Calculated properties

LDA run on cubic SrCaAlGa intermetallic (No. 216) (remark: without LO-TO splitting) finished: highest optical phonon frequency at Γ = 200 cm-1
PBEsol run on paramontroseite VO2 (Pnma), +1.2% biaxial strain in the (010) plane (remark: without LO-TO splitting) finished: highest optical phonon frequency at Γ = 634 cm-1 [observed: unstrained VO2 (low-temperature phase, P21/c): highest zone-centre phonon 710 cm⁻¹ (infrared-active, E perpendicular to a_m, infrared spectroscopy)]
r²SCAN run on rhombohedral nickel cobalt oxide NiCoO₂ (No. 166), in the PtCoO₂ lattice (remark: without LO-TO splitting) finished: highest optical phonon frequency at Γ = 619 cm-1
HSEsol+SOC run on tetragonal MoPtAl₂ intermetallic (No. 123), (001) in-plane biaxial strain of -2% (remark: without LO-TO splitting) finished: highest optical phonon frequency at Γ = 370 cm-1
PET-MAD-S 1.6 (machine-learned potential) run on orthorhombic LaYPt₂ intermetallic (No. 38) (remark: without LO-TO splitting) finished: highest optical phonon frequency at Γ = 146 cm-1
r²SCAN run on hexagonal SiSn (No. 187), (0001) in-plane biaxial strain of +2% (remark: without LO-TO splitting) finished: highest optical phonon frequency at Γ = 434 cm-1
PET-MAD-S 1.6 (machine-learned potential) run on monoclinic gallium aluminum arsenide GaAl₄As₅ (No. 8) (remark: without LO-TO splitting) finished: highest optical phonon frequency at Γ = 371 cm-1
PBEsol run on tetragonal ScPtZn intermetallic (No. 107) (remark: without LO-TO splitting) finished: highest optical phonon frequency at Γ = 277 cm-1
PBEsol run on chalcopyrite CdSiP₂, [110] axis strained uniaxially by +1.2% (remark: without LO-TO splitting) finished: highest optical phonon frequency at Γ = 473 cm-1
HSE06 run on Cs2Ga2As2O (C2/m), +6.75% shear strain between [100] and [010] (remark: without LO-TO splitting) finished: highest optical phonon frequency at Γ = 647 cm-1
PET-MAD-S 1.6 (machine-learned potential) run on monoclinic palladium indium fluoride Pd₂InF₈ (No. 12), uniaxial ε_[010] = +1%, ε_⊥ = 0 (remark: without LO-TO splitting) finished: highest optical phonon frequency at Γ = 578 cm-1
HSE06 run on hexagonal TaNi₅ intermetallic (No. 189), uniaxial ε_[0001] = -4.5%, ε_⊥ = 0 (remark: without LO-TO splitting) finished: highest optical phonon frequency at Γ = 350 cm-1
PBEsol+SOC run on cubic LaYCuZn intermetallic (No. 216), in the LaYAgZn lattice (remark: without LO-TO splitting) finished: highest optical phonon frequency at Γ = 123 cm-1
PET-OMAD-S (machine-learned potential) run on trigonal SnGe₃C₂ (No. 156), (0001) in-plane biaxial strain of +1.6% (remark: without LO-TO splitting) finished: highest optical phonon frequency at Γ = 647 cm-1
PET-OMAD-S (machine-learned potential) run on orthorhombic tin silicide SnSi₃ (No. 42) (remark: without LO-TO splitting) finished: highest optical phonon frequency at Γ = 459 cm-1
HSE06 run on ε-TiO, (0001) plane strained biaxially by +4.5%, remaining dimensions unchanged (remark: without LO-TO splitting) finished: highest optical phonon frequency at Γ = 506 cm-1
r²SCAN run on monoclinic Cu₂In₂S₃Te (No. 5), strained +2.4% in shear between [100] and [010] (remark: without LO-TO splitting) finished: highest optical phonon frequency at Γ = 304 cm-1
PBEsol run on tetragonal Ti₃Ru₂Zn intermetallic (No. 123) (remark: without LO-TO splitting) finished: highest optical phonon frequency at Γ = 336 cm-1
r²SCAN run on tetragonal TiPd₂ intermetallic (No. 139) (remark: without LO-TO splitting) finished: highest optical phonon frequency at Γ = 211 cm-1
r²SCAN run on monoclinic CaMnSe₂O₈ (No. 12) (remark: without LO-TO splitting) finished: highest optical phonon frequency at Γ = 941 cm-1
HSEsol run on cubic Mg₃Ca intermetallic (No. 221), in the Mg₃Y lattice (remark: without LO-TO splitting) finished: highest optical phonon frequency at Γ = 249 cm-1
PET-OMAD-S (machine-learned potential) run on trigonal MgCd₇SSe₇ (No. 156) (remark: without LO-TO splitting) finished: highest optical phonon frequency at Γ = 294 cm-1
rVV10 run on rhombohedral CdSnGe₂O₆ (No. 146) (remark: doubtful: it relaxed to a cell whose proportions differ from the given one's by over 8%; without LO-TO splitting) finished: highest optical phonon frequency at Γ = 638 cm-1
r2SCAN+D3(BJ) run on CuAu-ordered CuAlSe₂, [110] axis strained uniaxially by -1.6% (remark: without LO-TO splitting) finished: highest optical phonon frequency at Γ = 380 cm-1